{"compound": "AgSn4Se8", "space_group": "R-3m, rhombohedral", "system": "element: Sn", "method": "r²SCAN+rVV10", "range of ¹¹⁹Sn Mössbauer isomer shifts across sites [mm/s]": 0.84, "¹¹⁹Sn QS [mm/s]": 0.13}